Computed values

When V2O5 (Pmmn) is measured, the cohesive energy is 5.68 eV per atom (atomization enthalpy at 298 K, from measured heats, thermochemical cycle). When V2O5 (shcherbinaite, Pmmn) is measured, the density is 3.36 g/cm³ (synthetic). With r2SCAN meta-GGA, we obtain for V2O5 (Fdd2) a density of 2.37 g/cm³ and a cohesive energy of 5.79 eV/atom.

With r2SCAN+rVV10, we obtain for CsHgTeF (Cmc21) a density of 6.22 g/cm³, an energy above competing phases of 86 meV/atom and a cohesive energy of 2.66 eV/atom.